With DFT (LDA), we obtain for Ge on the C site in Ti2AlC MAX phase (space group P63/mmc) (1/8 substitution) a density of states within about 0.4 eV of the Fermi level of 0.443 states/eV per atom.
With vdW-DF2, we obtain for Ti2VSe6 (space group C2/m) a formation energy of -0.94 eV per atom.
Calculations on a neutral C interstitial in NiCu6Zn (space group P4/mmm) (simulation box of 32 atoms) with DFT-PBEsol yield a density of states within about 0.4 eV of the Fermi level of 0.344 states/eV per atom.
With DFT-HSE06, we obtain for Co8Al(001) surface (space group I4/mmm) (thickness t = 5.2 Å) (remark: doubtful: it includes the strain energy of another functional's geometry) a surface energy of 1.75 J/m².
With DFT-r2SCAN, we obtain for KNOF2(100) surface (space group Pnma) (thickness t = 10.3 Å) a mean distance to the nearest neighbour of 1.728 Å, a distance between the film's outermost nuclei of 10.14 Å and a shortest distance between two atoms of 1.129 Å.
With HISS, we obtain for the (100) surface of MgAg2GeS4 (space group I-4) (8.5 Å film) an electron affinity of 4.21 eV.
Calculations on Y6Al2N (space group Fm-3m) with DFT-HSE06 yield a density of states within about 0.2 eV of the Fermi level of 0.706 states/eV per atom.
With r2SCAN+rVV10, we obtain for a two-dimensional (2D) nanosheet of MnNiS4 (space group C2/m) (1-layer slab) an electron affinity of 5.85 eV.
Calculations on Nb2VAu2 (space group I4/mmm) with DFT-PBEsol yield a density of states within about 0.2 eV of the Fermi level of 0.753 states/eV per atom.
Calculations on Zr2TiN (space group P63/mmc) with PET-OMat-S (machine-learned potential) yield a bulk modulus of 120 GPa.
With DFT-PBEsol, we obtain for MgYNi2Si2(11-20) surface (space group P-3m1) (thickness t = 8.1 Å) a surface energy of 1.63 J/m².
Calculations on RbCaCl3(101) surface (space group P4/mbm) (thickness t = 8.7 Å) with DFT-r2SCAN yield an ionization potential of 7.32 eV.